Crystal; Case; Theory; Remark; Result
reorganized form of the bare monoclinic ZrO₂ (001) facet after HBr adsorption to a coverage of 0.9 nm⁻²; 1.07 nm² cell; r²SCAN+rVV10; from a provisional projection; "initial mean ICOHP of intact Zr–O backbonds, surface Zr later bonded to 1 added Br -4.78 eV; bond-averaged ICOHP for intact back bonds from surface Zr with 1 added Br to neighboring O, after modification -4.35 eV"
aqueous cleavage of the Zn-O bond of Zn(OH)(H2O)2-OZn(OH)(H2O)2 (a cluster model of an oxide of In, Ga, Zn or Sn, such as IGZO or ITO) by HO2⁻ (keeping its O-O bond); 3 further explicit waters, etchant at 1 mol/L, a path on which the metal first binds the new group; LC-ωPBE-D3(BJ)/SMD//B3LYP-D4; "this method missed its lab check; in ωB97M-V/SMD it lies below a neighboring minimum, so is no barrier from that side; includes the metal's uptake of water; the metal may hold too few waters; forms with a further bridge, which can be much lower, were left out"; Gibbs free energy difference ΔG at 25 °C of transition state 1 (Zn-O formation accompanied by H transfer) with respect to the sum of the isolated reactants -25.4 kJ mol⁻¹